First-principles data

Task: estimate the DFT-r2SCAN result for Ca4SbAsO (I4mm) (remark: without LO-TO splitting).
Answer: ω_max(Γ) 378 cm-1

Task: estimate the DFT-r2SCAN result for SrAlSi (No. 187).
Answer: volume 25 Å^3/atom

Task: estimate the a calculation of the electrons' pair interaction (RPA screening on LDA's bands) result for Ho2Ni3B6 (No. 65).
Answer: screened Coulomb interaction parameter μ 0.39

Task: estimate the DFT-r2SCAN result for Ba2Th3Pd5P5 (No. 156).
Answer: volume 22 Å^3/atom

Task: estimate the DFT-r2SCAN result for TiFe3 (No. 221).
Answer: spin polarisation P of the electric current -25 %, smallest principal plasma frequency 3.67 eV, plasma frequency maximized over polarization directions 3.67 eV, ρ0λ 11.9 10⁻¹⁶ Ω m², resistivity × electron MFP, best axis 11.9 10⁻¹⁶ Ω m² and resistivity times electron mean free path along the axis where the product is largest 11.9 10⁻¹⁶ Ω m²

Q: What does r²SCAN+rVV10 give for As4Se4 (tetraarsenic tetraselenide) (No. 14)?
A: The volumetric mass density is 4.75 g/cc, the ΔE vs. competing phases is 5 meV per atom and the atomisation energy per atom is 2.99 eV/atom.
As measured, As4Se4 (P21/c) has a density of 4.811 g/cm³ (monoclinic).

Task: estimate the DFT-r2SCAN result for Ti9Rh7 (No. 8).
Answer: volume 15 Å^3/atom

Q: What does DFT-r2SCAN give for NaSnCl3 (R3c)?
A: The total magnetic moment per atom is 0.0 μ_B/atom.

Q: What does r²SCAN+rVV10, for the best-conducting or the mean polarisation give for PdAsSe (P213) (remark: above a zero of ε1 at 1.11 eV that is too damped to count)?
A: The first plasmon energy Ep (best-conducting or mean polarisation) is 20.02 eV.

Task: estimate the phonons alone in r²SCAN, at 300 K result for YThB2N2 (No. 38).
Answer: electronic mean free path ℓ at room temperature calculated with r²SCAN 16.3 nm

Q: What does DFT-r2SCAN give for SrCa2Mg6N6 (No. 162)?
A: The calculated energy gap is 2.6 eV.

Task: estimate the r²SCAN+rVV10 result for Cs2SrP6 (No. 175).
Answer: calculated energy gap 0.8 eV

Task: estimate the DFT-r2SCAN result for ZnAl3 (No. 221).
Answer: total magnetic moment per atom 0.0 μ_B/atom

Q: What does DFT-r2SCAN give for Sr2Ge2TeO9 (No. 23)?
A: The static relative permittivity is 11.

Task: estimate the r²SCAN, of the electrons alone result for Ba2HgO3 (P-6m2).
Answer: birefringence δ 0.209 and refractive index (RI) 1.958

Q: What does DFT-r2SCAN give for Ni3Pd3SnTe2 (I4mm)?
A: The heat of formation is -0.3 eV/atom.